Computed values

SevenNet-0 (machine-learned potential) run on cobalt iron bismuth oxide CoFeBi2O8 in No. 65 finished: volume = 12.6 Å³/atom